* Li3SrP2 (C2/m): HSE06 hybrid DFT calculated energy band gap 0.88 eV